DFT-PBEsol run on Ti8C5 (R-3m, #166), neutral missing titanium atom (VTi) (4-fold site), 26-atom supercell finished: density of states within about 0.4 eV of the Fermi energy = 0.603 states/eV per atom
optB88-vdW run on HfO2 (Pbca, #61), (001)-oriented surface, 5.1 Å thick film (remark: doubtful: it includes the strain energy of another functional's geometry) finished: surface energy = 2.00 J m-2
DFT-PBE run on PtHfGe2 (Pmn21, #31) finished: mean atomic volume = 18.3 A^3/atom
MEAM (force field) run on PdCo (C2/m, #12) finished: mean atomic volume = 12.9 A^3/atom